Calculated properties

[DFT (r2SCAN)] Zn2NBr (space group Pna21): average on-site harmonic force constant for zinc = 172 N/m, average on-site harmonic force constant for nitrogen = 310 N/m, average on-site harmonic force constant for bromine = 46 N/m